Computed values

hybrid DFT (HSE06) run on Ti3Mo4 [I4/mmm], -1.6% biaxial strain in the (001) plane finished: calculated band gap = 0.0 eV